DFT results

GaAlO3 (R32), neutral Ga vacancy, 40-atom cell, from the pure elements by PBE+D3 (remark: doubtful: it includes the strain energy of another functional's geometry) → E_f 8.59 eV
LiTlGe (P6_3mc), tin dopant on a thallium site, with 25% tin by PW91 → density of states within about 0.4 eV of the Fermi energy 0.315 states/eV per atom
PtS2 (P-3m1), isolated sheet, number of layers: 2 by MS2 → harmonic average of the effective mass of holes over crystal directions 0.524 mₑ
HfNi2Sb (P6_3/mmc), (10-10) slab, film thickness 3.7 Å by DFT (PBE) → specific surface energy 2.06 J m-2
RuNiGe4 (R-3m), neutral Ni vacancy, 24-atom cell by DFT (r2SCAN) → density of states within about 0.4 eV of the Fermi energy 0.494 states/eV per atom
ordered SnS0.75Se1.25 (P1), bismuth dopant on a tin site (site 3 of 4), 1 out of 8 by PET-MAD-S 1.6+D3(BJ) (machine-learned potential) → ΔE_sub 1.11 eV
Sn5ZnO6 (Pm), isolated sheet, 1 monolayer by r²SCAN+D3(BJ) → energy of cleavage 0.42 J m-2
CrAlO2Cl2 (Pmm2), isolated sheet, number of layers: 2 by DFT (PBE) (remark: doubtful) → electron affinity (EA) 4.91 eV
η-AuSn4 (Ccce), (001) slab, film thickness 13.0 Å by DFT (PBEsol) → work function 4.25 eV
ordered AgBr0.5I0.5 (R3m), (11-20) slab, film thickness 8.9 Å by DFT (PBE) → electron affinity (EA) 4.09 eV
ordered Mo2.5W0.5Re (P-4m2) by SevenNet-0 (machine-learned potential) → vt (polycrystal) 2.425 km s⁻¹, ΘD (elastic) 324.5 K
Y2BiO2 (I4/mmm), (100) slab, film thickness 7.8 Å by DFT (r2SCAN) → density of states within about 0.2 eV of the Fermi energy 0.217 states/eV per atom
B2 HfCo (Pm-3m), (110) slab, film thickness 13.4 Å by DFT (PBE) → specific surface energy 1.69 J m-2
trigonal Te, (0001) slab, film thickness 6.0 Å by HSEsol → electron affinity (EA) 5.24 eV; vs observed: Te (P3121): electron affinity 4.6 eV
NbWSSe3 (Pmm2) by rVV10 → density of states within about 0.4 eV of the Fermi energy 0.441 states/eV per atom
MoO2, thin (100)-oriented layer, t ≈ 9 Å, outermost O atoms replaced with S by DFT (PBEsol) (remark: doubtful) → density of states within about 0.2 eV of the Fermi energy 0.418 states/eV per atom, spin polarization P close to the Fermi level -1.28 %, maximum local spin moment 1.607 Bohr magnetons